Computed values

formula & symmetry & system & functional & remark & result \\
\hline
Ta2Nb4Si5 & C2/c & Hf atom occupying a Ta lattice site (HfTa), substitution level 1/8 & GGA-PBEsol & - & density of states within about 0.4 eV of the Fermi level 0.501 states/eV per atom \\
RaCd2As2 & P-3m1 & - & r²SCAN & - & formation energy -0.74 eV/atom \\
(100)-oriented AgCu2Al surface & Pmmn & 12.9 Å thin film & vdW-DF-C09 & - & surface energy 1.73 J/m2 \\
(110)-oriented Ti3Al7 surface & C2/m & 3.7 Å thin film & DFT-LDA & - & work function 4.27 eV \\
In3Se4 & R-3m & Co atom occupying an In lattice site (CoIn) (3-fold site), substitution level 1/12 & rVV10 & - & density of states within about 0.4 eV of the Fermi level 0.278 states/eV per atom; spin polarisation near the Fermi level -17.69 %; net spin moment of the cell 2.474 μB; largest spin moment on one atom 2.019 μB \\
(010)-oriented Be2ZnSe3 surface & Cc & 16.9 Å thin film & HSE & - & computed band gap 3.39 eV \\
Rb2Bi2O5 & P1 & - & GW (G0W0 from r2SCAN) & doubtful: the cells may differ in a second way, such as a distortion that only some of them made, so their differences needn't come from the stated change & computed band gap 3.73 eV \\
K4BaU3O12 & Im-3m & F substituting for O (next to 2 U), 1 in 24 & LDA+U & - & net spin moment of the cell 1 μB; largest spin moment on one atom 0.395 μB \\
Pd2Te2SeS & P3m1 & free-standing 2D crystal, 3 monolayers & HISS & - & density of states within about 0.2 eV of the Fermi level 0.282 states/eV per atom \\
(010)-oriented FrZnI3 surface & Cmc2_1 & 14.7 Å thin film & HSE & - & computed band gap 4.08 eV \\
NbVO5 & P21/m & - & HSE06+D3 & - & mean distance from V to its nearest neighbour 1.641 Å; mean distance from Nb to its nearest neighbour 1.687 Å \\
Ge2Sb4Se3Te5 & Cm & Bi atom occupying a Te lattice site (BiTe) (site 5 of 5), substitution level 1/15 & HSE & - & computed widest gap near the Fermi level 0.346 eV; computed gap between filled and empty levels 0.000 eV \\
In2GaAs2Sb & Pmm2 & neutral As vacancy (VAs) (site 3 of 4), 24 atoms/cell & r²SCAN & - & mean outward shift of the defect site's first shell of neighbours -0.278 Å; largest shift of a host atom 0.464 Å \\
YSc3O6 & Pmn2_1 & - & r²SCAN & - & volume 11.1 Å³/atom \\
(100)-oriented Ce2Pd2Pb surface & P4/mbm & 3.9 Å thin film & r²SCAN & - & mean distance to the nearest neighbour 2.864 Å; distance between the film's outermost nuclei 2.440 Å; shortest distance between two atoms 2.800 Å \\
Ba2YAg3Bi4 & P-4m2 & neutral Bi on the Ag site (BiAg) (4-fold site), 30 atoms per supercell, pure elements as reference & HSE & doubtful: it includes the strain energy of another functional's geometry & formation energy 0.02 eV \\
HfZr2B6 & P-31m & neutral Zr vacancy (VZr), 27 atoms per supercell, pure elements as reference & PET-MAD-S 1.6 (machine-learned potential) & - & formation energy 4.87 eV \\
ZrNi4Ga & F-43m & neutral Zr vacancy, 24-atom cell & r²SCAN & - & mean outward shift of the defect site's first shell of neighbours -0.113 Å; largest shift of a host atom 0.535 Å \\
cadmium iodide & - & S atom occupying an I lattice site (SI) in a sheet, substitution level 1/24 & GGA-PBEsol & - & computed widest gap near the Fermi level 2.295 eV; computed gap between filled and empty levels 0.108 eV \\
(101)-oriented Pt4Cu surface & I4/m & 9.8 Å thin film & MS-B86bl & - & work function 5.06 eV \\
Ag2CuAl2 & R-3m & - & HISS & - & density of states within about 0.2 eV of the Fermi level 0.218 states/eV per atom \\
BaMgAu2 & - & (11-20) film, about 14 Å thick (on the ordered crystal's own axes), with Pd for the outermost Au & HSE12 & - & computed band gap 0.00 eV \\
η-Mn3N2 & I4/mmm & V substituting for Mn (5-fold site), 6.67% V & GGA-PBEsol & not the ground state; doubtful & density of states within about 0.4 eV of the Fermi level 0.792 states/eV per atom; spin polarisation near the Fermi level -11.90 %; net spin moment of the cell 29.15 μB; largest spin moment on one atom 2.403 μB \\
In3AlNP3 & Cm & - & PET-OMAD-S (machine-learned potential) & - & volume 21.5 Å³/atom \\